First-principles data

Compound & System & Method & Remark & Result \\
\hline
initially bare ZrN(100), after adsorbing 2.4 Br per nm² & reaction Br(g) → Br(surface), 0.84 nm² cell & r²SCAN+rVV10 & not checked against measurements & mean reaction energy (from zero up to this coverage) -4.28 eV \\
fluorinated monoclinic HfO$_2$(001), with 7.6 bridging F per nm², after adsorbing 7.6 HF per nm² & reaction HF(g) → HF(surface, split or whole), 1.05 nm² cell & r²SCAN+rVV10 & not checked against measurements; a rebuilt layer, which a real surface needn't reach; the starting surface has a lower form & mean reaction energy (from zero up to this coverage) -1.53 eV; mean reaction energy (from 5.7 per nm² up to this coverage) -1.32 eV \\